Calculated properties

According to GW (G0W0@r2SCAN), Mo3WS4Te4 (Pmm2, no. 25) has a computed largest eigenvalue gap in the neighborhood of the Fermi level of 1.086 eV and a computed energy gap between occupied and unoccupied states of 1.086 eV.